DFT results

PBE run on FeCoN(100) (No. 31), 4.2-Å-thick slab finished: E_surf = 1.60 J/m²
LDA run on SbNi₂AlO₆ (No. 146), Sn-for-Al substitution, substitution level 1/4 (remark: doubtful: it includes the strain energy of another functional's geometry) finished: energy of substitution = 5.04 eV
LDA run on SnBiSbTe₄ (No. 11) finished: Voigt–Reuss–Hill shear modulus = 26.79 GPa, modulus of elasticity (Hill average) = 66.02 GPa, Poisson's ratio νH in the Hill approximation = 0.232
PBE run on TiSi (Cmmm) finished: cell volume per atom = 14.6 Å^3/atom
PBEsol run on CoIr (No. 123) (remark: doubtful: it includes the strain energy of another functional's geometry) finished: enthalpy of mixing ΔH_mix with respect to pure Fm-3m iridium and Fm-3m cobalt = 18.28 meV/atom
r²SCAN run on hafnium germanate(100) (No. 65), 12.9-Å-thick slab finished: computed direct gap Eg,dir = 1.746 eV
MEAM (force field) run on Fe₄Co₆Mn₅Ni (No. 69) finished: cell volume per atom = 11.5 Å^3/atom
PET-OMAD-S (machine-learned potential) run on NaLiHg (No. 187), Cu-for-Li substitution, substitution level 1/12 finished: energy of substitution = 0.58 eV
PBE run on LiPd₂Cu (No. 225), In-for-Pd substitution, substitution level 1/16 finished: energy of substitution = -0.65 eV
PBE run on In₂Ga₃AlP₆ (No. 1), neutral In vacancy defect (site 1 of 2), 24 atoms per supercell (remark: doubtful) finished: total spin magnetic moment of the cell = 0.426 Bohr magnetons, largest local spin magnetic moment μ_spin = 0.128 Bohr magnetons
PBE+D3 run on beta-tritin tetranitride (No. 176), Al-for-Sn substitution, substitution level 1/12 (remark: doubtful: it includes the strain energy of another functional's geometry) finished: energy of substitution = -2.11 eV
PBE+D3(BJ) run on Mg₂BrCl₃ (No. 12), two-dimensional crystal, 2 ML finished: mean NN distance = 2.535 Å, geometric thickness (center to center of the outermost atoms) = 9.257 Å, average layer-to-layer distance = 6.057 Å